We ran HSE06 + transition-state theory with a kT/h prefactor on O vacancy near the amorphous Al2O3/amorphous SiO2 interface (0.5 Å into the amorphous SiO2 from interface 1, total charge +2, reaction: H in the O vacancy + H on a nearby anion → the vacancy + H2) (remark: one path at one site in one model; an end point may not be fully relaxed; not checked against measurements) and found that its log10 of the zero-point-corrected forward rate per second (at 125 °C) is -4.0 and its log10 of the zero-point-corrected forward rate per second (at 400 °C) is 3.1. When a Si dangling bond (backed by two Si and one Ge, a centre of the Pb family) near the interface of SiO2 on fully strained Si0.75Ge0.25(001) (a∥ = a_Si) (0.9 Å into the Si0.75Ge0.25 from interface 1, total charge 0, reaction: Si-H + H2S → Si-SH + H2) is calculated with HSE06 + transition-state theory with a kT/h prefactor (remark: one path at one site in one model; the reactants have a lower arrangement; not checked against measurements), the log10 of the zero-point-corrected forward rate per second (at 125 °C) is -1.3 and the log10 of the zero-point-corrected forward rate per second (at 400 °C) is 4.7.